DFT results

V8Ni2O15 (#15); r²SCAN+U; density 5.10 g/cm³